DFT results

| Compound | Space group | Case | Theory | Remark | Result |
|---|---|---|---|---|---|
| tetragonal ScAlAs₂ | I4̄2d | - | HSE06+D3 | - | magnetic moment per atom 0.00 μB/atom |
| monoclinic CsSbSe₂ | P2₁/c | - | DFT-r2SCAN | - | formation energy per atom -0.82 eV/atom |
| monoclinic Ti₄Os₅Ge (102) | P2₁/m | - | DFT-r2SCAN | - | surface energy σ 2.99 J/m² |
| orthorhombic BiHf₁₅Ti₇IrO₄₈ | Cmm2 | - | r2SCANh | - | magnetic moment per atom 0.00 μB/atom |
| rhombohedral Pd₃PtGa₄ | R3 | - | DFT-r2SCAN | - | formation energy per atom -0.67 eV/atom |
| tetragonal Cu₂ZnAl₃PS₅ | P4̄ | - | DFT-HSE06 | - | calculated smallest valence-to-conduction band separation at the same k-point 2.75 eV |
| monoclinic Pt₈PTe₇ | Cm | - | DFT-r2SCAN | - | crystal density 11.03 g/cc; energy relative to competing phases 45 meV/atom; cohesive energy (E_coh) 4.42 eV/atom; Fermi-level density of states 0.41 per eV per atom |
| Zn6PtO8 | Fm-3m | (311) surface | DFT-r2SCAN | may be polar | surface energy σ 1.37 J/m² |
| trigonal Li₂CoN | P3̄m1 | - | DFT-r2SCAN | - | highest magnetic moment on any atom 1.47 μB; saturation magnetisation μ_0M_s 0.00 T; energy gain of the FM state over the most stable alternative spin configuration -233.6 meV per magnetic atom |
| monoclinic Hf₂Ta₄Os₂Rh₅Sb₅Te₂ | C2 | - | DFT-r2SCAN | - | formation energy per atom -0.60 eV/atom |
| tetragonal TiCuGe (114) | I4/mmm | - | RPBE | - | RPBE adsorption energy of H -0.53 eV; RPBE adsorption energy of N -0.44 eV; RPBE adsorption energy of H relative to that of N -0.09 eV |
| famatinite-type In₃GaAs₄ | - | - | DFT-r2SCAN | - | formation energy per atom -0.40 eV/atom |
| orthorhombic CaPdTl₂ | Cmcm | - | DFT-r2SCAN | - | elastic shear modulus 16 GPa; Young's modulus 43 GPa |
| rhombohedral CsK₃MgBr₆ | R3̄c | - | DFT-HSE06 | - | calculated bandgap 5.22 eV |
| CuVO4 | Imma | - | DFT-r2SCAN | - | crystal density 4.55 g/cc; energy relative to competing phases 95 meV/atom; cohesive energy (E_coh) 4.96 eV/atom |
| trigonal Hf₂Ru (112̄0) | P3̄m1 | - | DFT-PBEsol | - | surface energy σ 1.91 J/m² |
| kesterite-type Cu₂MgSnSe₄ | - | - | the study of doping limits (r2SCAN, against HSE06's band edges) | - | depth of the n-type pinning level below the bottom of the conduction band 0.26 eV; p-type doping limit above the VBM 0.24 eV |
| monoclinic PdSeS | P2₁/c | - | r2SCAN+rVV10 | - | crystal density 5.86 g/cc; energy relative to competing phases 17 meV/atom; cohesive energy (E_coh) 3.72 eV/atom |
| tetragonal Y₂W₂O₇ (213) | I4₁/a | - | r2SCAN+U | - | surface energy σ 1.47 J/m² |
| trigonal LaTaNi₂Si₂ (0001) | P3̄m1 | no spin | DFT-r2SCAN | - | surface energy σ 1.41 J/m² |
| atokite (Pd₃Sn) | - | - | DFT-r2SCAN | - | elastic shear modulus 62 GPa; Young's modulus 165 GPa |
| orthorhombic ZrNiSi (112) | Pnma | no spin | DFT-r2SCAN | - | surface energy σ 2.21 J/m² |
| orthorhombic Cs₂UO₄ | Pbam | - | r2SCAN+rVV10 | - | bulk modulus 52 GPa |
| tetragonal Hf₃Ni₆Si₈ | P4/mmm | - | DFT-r2SCAN | - | cell volume per atom 13.6 Å³ per atom |